Calculated properties

amorphous InGaZnO$_4$ generated with a cooling rate of 3 K/ps, O atom (bonded to 1 In, 2 Ga and 1 Zn; to 1 In and 2 Ga without the defect; 4.00 Å from the defect) at an O vacancy holding two H (charge 0; as two H on metals; the missing O was bonded to 3 Ga; nearest metals Ga at 1.6 Å, Ga at 2.1 Å, Ga at 2.8 Å, Ga at 2.9 Å and Zn at 3.3 Å) by DFT (r2SCAN) (remark: such values missed their lab check; a learned potential made the glass; includes a lasting rearrangement of the glass) → ¹⁷O quadrupolar coupling constant C_Q 3.72 MHz, electric field gradient asymmetry parameter 0.28